AM05 run on willemite-II Si3N4 [No. 220] finished: relative energy vs. the Fd-3m polymorph = 15.44 meV per atom
GFN1-xTB (tight binding) run on Ga2MgO4 [No. 160] finished: relative energy vs. the Fd-3m polymorph = -55.12 meV per atom
rigid-ion Morse (force field) run on β-quartz GeO2 finished: relative energy vs. the Fd-3m polymorph = -24.73 meV per atom
LAK run on LiIn [R-3m] (remark: doubtful: it includes the strain energy of another functional's geometry) finished: relative energy vs. the Fd-3m polymorph = 133.0 meV per atom
DFT (LDA) run on MoO2 [No. 225] (remark: doubtful: it includes the strain energy of another functional's geometry) finished: relative energy vs. the Fd-3m polymorph = -110.7 meV per atom
PW91 run on Ge3N4 [No. 220] (remark: doubtful: it includes the strain energy of another functional's geometry) finished: relative energy vs. the Fd-3m polymorph = -16.14 meV per atom